cubic Hg3S2F2 (space group I2_13, No. 199), oxygen-for-fluorine substitution, O doping level: 6.25% by PBEsol -> net spin moment of the cell 1 μB, largest spin moment on one atom 0.425 μB
monoclinic MgP4 (space group P2_1/c, No. 14), tin-for-phosphorus substitution (4-fold site), 1 of 32 replaced by r²SCAN+D3(BJ) -> net spin moment of the cell 1 μB, largest spin moment on one atom 0.185 μB
Ruddlesden–Popper Sr3Ti2O7 (space group I4/mmm), Sc substituting for Ti, 1 in 8 by r2SCAN (remark: doubtful: the moment doesn't fit the electron count, so bands are partly filled on this k-mesh) -> net spin moment of the cell 0.817 μB, largest spin moment on one atom 0.096 μB
orthorhombic BaYAgSSe2 (space group Cmcm, No. 63), neutral yttrium antisite on the silver site, 36 atoms/cell by optPBE-vdW (remark: doubtful: the moment doesn't fit the electron count, so bands are partly filled on this k-mesh) -> net spin moment of the cell 1.248 μB, largest spin moment on one atom 0.316 μB
tetragonal Na2MnSiSe4 (space group P-4, No. 81), neutral silicon antisite on the manganese site (site 2 of 2), 32 atoms/cell by PBEsol+SOC -> net spin moment of the cell 4.999 μB, largest spin moment on one atom 4.198 μB, largest orbital moment on one atom, in size 0.017 μB
trigonal ScInAl2N4 (space group P3m1, No. 156), neutral vacant aluminum site (site 3 of 4), 48 atoms/cell by r2SCAN -> net spin moment of the cell 2.999 μB, largest spin moment on one atom 0.618 μB
monoclinic Mn2Cl2BrI (space group Cm, No. 8), copper-for-manganese substitution (next to 3 Br and 3 Cl), 1 of 8 replaced by SOGGA (remark: doubtful: the moment doesn't fit the electron count, so bands are partly filled on this k-mesh) -> net spin moment of the cell 4.278 μB, largest spin moment on one atom 4.409 μB
O1-NiO2 (space group P-3m1, No. 164), cadmium-for-nickel substitution, Cd doping level: 16.7% by LDA+U -> net spin moment of the cell 2 μB, largest spin moment on one atom 0.251 μB
hexagonal SrCaNI (space group P6_3mc, No. 186), tellurium-for-iodine substitution, 1 of 8 replaced by vdW-DF2 (remark: doubtful: the moment doesn't fit the electron count, so bands are partly filled on this k-mesh) -> net spin moment of the cell 0.555 μB, largest spin moment on one atom 0.216 μB
cubic Fe3Ge (space group Pm-3m, No. 221), molybdenum-for-germanium substitution, 1 of 8 replaced by r²SCAN+rVV10 (remark: doubtful: the k-mesh, or the interpolation on it, may be too coarse) -> net spin moment of the cell 60 μB
PtBr2I2 (space group C2/m), S substituting for Br, 1 in 10 by r²SCAN+D3(BJ) -> net spin moment of the cell 1 μB, largest spin moment on one atom 0.616 μB
Ca4IrO6 (space group R-3c), In substituting for Ir, 1 in 4 by optB88-vdW -> net spin moment of the cell 4 μB, largest spin moment on one atom 0.716 μB
trigonal CoAl11 (space group P-3m1, No. 164), neutral aluminum antisite on the cobalt site, 48 atoms/cell by HSE12s (remark: doubtful) -> net spin moment of the cell 4.136 μB
monoclinic ScAgV2O7 (space group C2, No. 5), tungsten-for-vanadium substitution, 1 of 6 replaced by r2SCAN -> net spin moment of the cell 1 μB, largest spin moment on one atom 0.657 μB
cubic AgBC4N4 (space group P-43m, No. 215), calcium-for-silver substitution, 1 of 4 replaced by WC -> net spin moment of the cell 1 μB, largest spin moment on one atom 0.064 μB
rutile SnO2, sodium-for-tin substitution, Na doping level: 12.5% by r²SCAN+D3(BJ) -> net spin moment of the cell 3 μB, largest spin moment on one atom 0.514 μB
cubic Ni2GeO4 (space group Fd-3m, No. 227), tantalum-for-nickel substitution, 1 of 8 replaced by N12 (remark: doubtful: the moment doesn't fit the electron count, so bands are partly filled on this k-mesh) -> net spin moment of the cell 11.18 μB, largest spin moment on one atom 1.440 μB
hexagonal BaMgCu2 (space group P6_3/mmc, No. 194), manganese-for-copper substitution, 1 of 16 replaced by HSE06 (remark: doubtful) -> net spin moment of the cell 4.512 μB
thortveitite (Sc2Si2O7) (space group C2/m), V substituting for Si, 1 in 8 by BEEF-vdW -> net spin moment of the cell 0.999 μB, largest spin moment on one atom 0.905 μB
trigonal Hf2ZrS4Se2 (space group P-3m1, No. 164), neutral interstitial zirconium, 36 atoms/cell by HSE06+D3(BJ) (remark: doubtful) -> net spin moment of the cell 0.500 μB, largest spin moment on one atom 0.065 μB
hexagonal RbAlPH (space group P6_3mc, No. 186), tin-for-phosphorus substitution, 1 of 18 replaced by PBEsol -> net spin moment of the cell 1 μB, largest spin moment on one atom 0.236 μB
rhombohedral LiLa2FeO6 (space group R-3, No. 148), tellurium-for-iron substitution, 1 of 4 replaced by TASK (remark: not the ground state) -> net spin moment of the cell 10 μB, largest spin moment on one atom 3.069 μB
ScInGaN3 (space group Cc), neutral In vacancy, 36-atom cell by PBEsol -> net spin moment of the cell 3 μB, largest spin moment on one atom 0.538 μB
tetragonal BeCu2SiSe4 (space group I-42m, No. 121), arsenic-for-selenium substitution, As doping level: 5% by r2SCAN -> net spin moment of the cell 0.922 μB, largest spin moment on one atom 0.135 μB